Calculated properties

RPBE//rev-vdW-DF2 predicts that the reaction Ni(tmeda)Cl2* + Al* → Ni(tmeda)Cl* + AlCl* on Al-terminated NiAl(100) (tmeda: tetramethylethylenediamine) (remark: the barrier may be too low, as DFT didn't follow the whole path; the barrier may be far too high, as the path may not begin at the reactant's lowest pose) has an activation energy relative to the separately adsorbed reactants of 0.73 eV. HSE06 hybrid DFT predicts that interstitial hydrogen near the Si3N4/Si(111) heterointerface (0.6 Å into the amorphous Si3N4 from interface 1, bonded to 1 N at charge +1, bonded to 1 Si at charge -1) (remark: one site in one model; its depth differs with its charge) has a total spin magnetic moment (q = +1) of 0.00 Bohr magnetons, a nearest-neighbour distance of the H atom (H–N), q = +1 of 1.013 Å and an IAO charge on the hydrogen atom (q = +1) of 0.32 e. PBEsol ΔSCF on r2SCAN+rVV10 geometries predicts that a C atom (in CH6AlN2; bonded to 3 H and Al) of the adsorbed product of the step O-AlMe2* + N2H4 → O-AlMe(NHNH2)* + CH4 (earlier: AlMe3 monomer binds at O-H and loses Me as CH4) on α-cristobalite SiO2(101) surface with 4.9 single silanol groups per nm² (coverage 0.61 per nm²) (remark: its lab check passed, but had no case like this; the product may have lower forms) has an EB(C 1s) (adsorbate-free surface E_vac = 0, calibrated to one experimental line) of 289.41 eV. ωB97M-V//ωB97X-D3(BJ) predicts that the gas-phase ion-pair formation e⁻ + Sc(NEtMe)2(OH) → Sc(NEtMe)(OH)⁻ (rearranged) + NEtMe⁺ (rearranged) + e⁻ (remark: not checked against measurements) has a thermochemical threshold at 0 K of 8.27 eV. LAK on r2SCAN geometries gives an O atom (bonded to 2 In and 2 Zn; 3.09 Å from the defect) at an O vacancy (charge +2; the missing O was bonded to 2 In and 2 Zn; nearest metals Zn at 2.4 Å, In at 2.5 Å, Zn at 2.7 Å, In at 2.8 Å and Zn at 2.9 Å) in a-InZnO (In:Zn = 1:1) (remark: such values missed their lab check; a learned potential made the glass) a ¹⁷O QCC (C_Q) of 4.89 MHz. r2SCAN ΔSCF on r2SCAN+rVV10 geometries gives an N atom (in a molecule with no bond to the surface; bonded to 2 N; accepting an H bond from O) of intact adsorbed benzotriazole on Si(100)-(2×1), with one OH and one H on each dimer, and every OH on the same side of the row (coverage 0.85 per nm²) (remark: its lab check passed, but had no case like this; the surface is metastable, as it has a lower form; less sure, as electrons probably drifted into a level that the hole pulls down) an EB(N 1s) (adsorbate-free surface E_vac = 0, calibrated to one experimental line) of 405.85 eV. optB86b-vdW on r2SCAN geometries predicts that Li incorporated on the Zr sublattice in cubic ZrC (space group Fm-3m, #225) (rich limits set by the pure elements or spontaneous vacancies, ignoring other compounds) (remark: not checked against measurements) has a defect formation energy of dissolved Li, Zr-rich chemical potentials, bulk Li reference of 5.34 eV and a defect formation energy of dissolved Li, C-rich chemical potentials, bulk Li reference of 4.15 eV. HISS gives Bi incorporated on the Zn sublattice in ZnO (net spin 1 μB at charge +2 and 0 μB at charge +1) (remark: such values missed their lab check) a spectral width of the emission at T = 0 K (e⁻ capture, initial q = +2) of 0.49 eV. RPBE on r2SCAN+rVV10 geometries predicts that tetragonal (P4mm) BaTiO3(001) sandwiched between short-circuited Fe(001) electrodes (16 cation planes thick, ending in TiO2 below and BaO above, bcc Fe strained to fit the film, abrupt single-domain model, polarized away from the top interface) (remark: not checked against measurements; carriers spilled into the film in r2SCAN+rVV10, so barriers and fields reflect a pinned band edge, not the interface) has an out-of-plane electric field in the film (negative when opposite to the polarization) of 0.0 MV/cm. r2SCAN molecular dynamics predicts that one impact of a neutral 50 eV Ar atom on fluorinated monoclinic HfO2(-111), with 18.3 F per nm², after adding 6.1 HF per nm² (incident along the normal, aimed at a point 0.1 Å from the highest Hf atom, on a line that passes 1.11 Å from F 1.6 Å above the top and 1.72 Å from F 1.2 Å above the top, slab at 0 K, at the moment of the greatest force on the projectile) (remark: one trajectory, not a mean) has a total force on the impinging particle of 77.3 eV/Å, a projectile–Hf nearest-neighbor distance of 1.55 Å and a projectile depth d below the host's uppermost atom (d < 0 above it) of -1.46 Å. r2SCAN meta-GGA predicts that Li incorporated on the Ga sublattice complexed with Mg incorporated on the Ga sublattice in GaN (charge -1, C1 but nearly Cs symmetry, local vibrational mode: the 4th highest of 5, in a phonon gap) (remark: its lab check passed, but had no case like this; a nearby empty level may soften the modes too much) has a harmonic isotope shift for ⁷Li → ⁶Li substitution at the defect Li site of 10.5 cm^-1. HSE06 hybrid DFT predicts that an In vacancy near the interface of HfO2 on In-terminated InAs(001) (1.0 Å into the InAs from interface 2, the lower cation-terminated (001) face of InAs against HfO2, at a site bonded to 2 As + 2 O) (remark: one site in one model; one charge is only metastable; the defect moves or rebonds away from this site; this method missed its lab check; includes rebonding) has an offset ΔQ of the potential energy minima in the configuration coordinate diagram, +1/-1 of 18.2 amu^½ Å. CCSD(T)//ωB97X-D3(BJ) gives the gas-phase dissociative ionization e⁻ + BMe2(NC4H8) → BMe(NC4H8) + CH3⁺ + 2 e⁻ (ligand: pyrrolidino) (remark: not checked against measurements) a thermochemical threshold at 0 K of 14.20 eV. DFT (PBEsol) gives a single Cr adatom at a close-packed step of Ag(100) an E_step − E_terrace (adatom at the lower step edge) of -0.418 eV. HSE06 hybrid DFT gives a near-interface Ge dangling bond (back-bonds to 2 Ge, 1 O) with its Ge replaced by Sb, Al2O3 on Ge(001) (0.8 Å into the Ge from interface 1, the upper (001) face of Ge against Al2O3) (remark: one site in one model) a total spin magnetic moment (q = -2) of 0.00 Bohr magnetons, a nearest-neighbour distance of the Sb atom (Sb–Ge), q = -2 of 2.590 Å and an IAO charge on the antimony atom (q = -2) of 0.03 e. r2SCAN+rVV10 predicts that CO on the clean SrO-terminated tetragonal SrTiO3(001) surface (coverage 0.83 per nm², intact) (remark: the real surface's reconstruction is left out; a bond of the surface opens) has a binding energy to the surface (negative if bound) of -1.18 eV. PBEsol on HSE06 geometries predicts that Mg incorporated on the Si sublattice complexed with N incorporated on the C sublattice in 4H-SiC (4H polytype, charge +1, spin 1, on the hexagonal site of C and the quasi-cubic site of Si, about Cs symmetry, nucleus: Si with 4 C at 1.85 to 1.88 Å, 1.85 Å from the atom with the most spin, mean of 2 alike, the lower in isotropic coupling's size of 2 such) has a site spin magnetisation (Voronoi-cell integration) of 0.009 electrons. r2SCAN+rVV10 gives polar orthorhombic (Pca21) Hf0.5Zr0.5O2 with Ga on 12.5% of the cation sites and compensating vacancies on 3.12% of the O sites ((001) film at 0% biaxial strain, one quasi-random Hf14Zr14Ga4O62 cell) an avg. polar displacement of anions vs. ideal fluorite lattice sites of 0.194 Å. optB88-vdW on rev-vdW-DF2 geometries gives an ordered monolayer of the carboxylic acid C7H6O2 (R-COOH → RCOO* + ½ H2, R = phenyl) on bare Ti(0001) (4.49 molecules per nm², 2 per cell) (remark: not checked against measurements; r2SCAN+rVV10's magnetism here may be an artefact; a carboxylate has bent over, and binds through its carbon too; without spin, though the layer may be magnetic) a per-molecule reaction energy ΔEr (from the uncoated surface and gaseous reactant, ΔEr < 0 favorable) of -5.43 eV. r2SCAN+rVV10 predicts that a surface Al atom (bonded to 5 O; 2.4 Å below the adsorbate-free surface's top heavy atom) beside intact adsorbed acetic acid on pristine surface of amorphous Al2O3 (coverage 0.90 per nm²) (remark: one small patch, and a learned potential made the glass; at best metastable, as a reacted form is lower) has a min. Al-O bond distance of 1.79 Å and a largest bond length d(Al–O) of 1.97 Å. r2SCAN molecular dynamics predicts that the recoil ejection of MgF2 from the surface of MgO(100) after 0.7 per nm² O-to-2 F replacements on the bare surface (kick along the outward normal to the group MgF2 as a whole with ligands that it shared with its neighbours, which has 4 Mg-O and 5 F-Mg bonds to the surface and whose Mg lies 1.41 Å below the highest atom, 1.41 nm² cell at 0 K) (remark: not checked against measurements; may be off, as the trajectory didn't conserve energy well; the threshold for a recoil of one of its atoms alone could be quite different) has a critical recoil energy of 11.4 eV and a threshold recoil energy / frozen-atom removal energy of 0.82. detailed balance with unit sticking on rev-vdW-DF2 gives cyclo[CH(SiH3)CHCHCHCH] adsorbed on Mo/Si-terminated tetragonal MoSi2(110) (remark: this method missed its lab check on binding energies; some starts fell apart, so it may be short-lived) a log10 k_des(200 °C) in s⁻¹ of -6.6, a log10 k_des(300 °C) in s⁻¹ of -2.0 and a log10 k_des(400 °C) in s⁻¹ of 1.2. rev-vdW-DF2 predicts that an adlayer of MoO2 on Mo(111) (1.2 nm² cell) (remark: not checked against measurements) has a ΔE_ads per adsorbate (mean, 8.3 nm^-2, negative = exothermic) of -6.30 eV, a ΔE_ads per adsorbate (mean, 10.0 nm^-2, negative = exothermic) of -6.05 eV, a ΔE_ads per adsorbate (mean, 10.8 nm^-2, negative = exothermic) of -5.91 eV and a ΔE_ads per adsorbate (mean, 11.6 nm^-2, negative = exothermic) of -5.66 eV. r2SCAN meta-GGA gives iron on a boron site at a coherent twin boundary (CTB) on (111) in cubic BAs (space group F-43m, #216) (a rotation twin, charge 0) a magnetic moment of Fe at the site nearest the fault plane of 1.01 Bohr magnetons and a m_Fe away from the fault (bulk-like site) of 1.00 Bohr magnetons.